Simulation summary

A Zn atom (bonded to 5 O; to 4 O without the defect; 3.69 Å from the defect) at an O vacancy (charge 0; the missing O was bonded to 1 In, 1 Ga and 2 Zn; nearest metals Zn at 1.7 Å, Zn at 1.7 Å, Ga at 1.7 Å, In at 2.4 Å and In at 3.4 Å) in a-InGaZnO4 (cooling rate 270 K/ps) was studied in LAK on r2SCAN geometries (remark: such values missed their lab check; a learned potential made the glass; includes a lasting rearrangement of the glass), where its quadrupole coupling C_Q of ⁶⁷Zn equals -35.3 MHz.